bare W(110) versus methylated amorphous SiO2 (a model of SiOCH), with 2.8 Si-CH3 and 1.4 OH per nm², initial uptake of pentakis(dimethylamido)tantalum after the inhibitor acetic acid (100 Pa; a full layer wherever it stays), precursor at 10 Pa | transition-state theory on rev-vdW-DF2//r²SCAN+rVV10 (no better than guessing on published processes) (remark: this method missed its lab check on sticking probabilities; first steps on ideal surfaces, not a film's selectivity; one patch of a glass that a learned potential made; the slab may have a lower form; this approach missed its lab check on selectivity; uptake on W(110) is rough) | log10 of the W(110)/SiOCH uptake rate ratio at 150 °C -84.8 | log10 of the W(110)/SiOCH uptake rate ratio at 250 °C -69.4 | log10 of the W(110)/SiOCH uptake rate ratio at 350 °C -59.0